Computed values

PBE run on Sn3Si5 in Pmm2, no. 25 finished: formation energy = 0.16 eV/atom
PBEsol run on Pt4GeSi3 in Pm, no. 6 finished: formation energy = -0.67 eV/atom
PBEsol run on stannite Cu2HgSiTe4 in I-42m finished: formation energy = -0.06 eV/atom
LDA run on KBiO2 in R-3m finished: formation energy = -1.54 eV/atom
PET-OMat-S+D3(BJ) (machine-learned potential) run on Pd3Nb2Se8 in Pbam finished: formation energy = -0.59 eV/atom
PBE run on MnFeNi6 in P4/mmm, no. 123 finished: formation energy = -0.11 eV/atom
PET-MAD-S 1.6 (machine-learned potential) run on D022 TaAl3 in I4/mmm finished: formation energy = -0.38 eV/atom [measured: formation enthalpy = -26.1 kcal/mol (298 K)]
MACE-MPA-0 (machine-learned potential) run on IrRh in P-3m1 finished: formation energy = 0.05 eV/atom
PBE run on Li17Ni3Sn6 in P31m, no. 157 finished: formation energy = -0.32 eV/atom
MACE-MPA-0 (machine-learned potential) run on AgCu2In in F-43m, no. 216 finished: formation energy = 0.09 eV/atom
PBEsol run on LaYSc2O6 in P-3m1, no. 164 (remark: doubtful: it includes the strain energy of another functional's geometry) finished: formation energy = -3.57 eV/atom
PBE run on TiMoCoAl in Pmmm, no. 47 finished: formation energy = -0.26 eV/atom
PET-OMat-S (machine-learned potential) run on Al3AsS3 in R3m, no. 160 finished: formation energy = -0.09 eV/atom
PBEsol run on Fe5Co6Pt2Cu in P4mm, no. 99 finished: formation energy = -0.02 eV/atom
r2SCAN run on zinc germanium nitride (ZnGeN2) in P-6m2, no. 187 (remark: doubtful: it includes the strain energy of another functional's geometry) finished: formation energy = 0.67 eV/atom
revPBE run on BaSrMg4As4 in P-3m1, no. 164 (remark: doubtful: it includes the strain energy of another functional's geometry) finished: formation energy = -0.95 eV/atom
PBEsol run on MgCoO2 in P3m1, no. 156 (remark: not the ground state) finished: formation energy = -1.65 eV/atom
PBE run on MnCoPtNi in Pmmm, no. 47 (remark: doubtful: it includes the strain energy of another functional's geometry) finished: formation energy = -0.13 eV/atom
PBE run on Fe3Co5 in Pmm2, no. 25 finished: formation energy = -0.01 eV/atom
SCAN run on NaAs in P4/mmm, no. 123 finished: formation energy = -0.34 eV/atom [measured: NaAs (P212121): formation enthalpy = -96.2 kJ/mol, or -0.499 eV/atom (single crystal, 298.15 K)]
r2SCAN run on ScMoGa2 in Pmm2, no. 25 (remark: doubtful: it includes the strain energy of another functional's geometry) finished: formation energy = -0.19 eV/atom
PET-OMat-S (machine-learned potential) run on HfVNb2N4 in P2/m, no. 10 finished: formation energy = -1.17 eV/atom
PBE run on DyMn3CoB in P6/mmm, no. 191 finished: formation energy = -0.13 eV/atom
PBE run on ZrSi3O8 in P3m1 finished: formation energy = -2.86 eV/atom